DFT results

According to r2SCAN meta-GGA, Ce3YN4 (space group Cmmm) has a reflectance (450 nm) of 24 %, a reflectance (550 nm) of 37 %, a reflectance (633 nm) of 26 % and a reflectance (650 nm) of 25 %.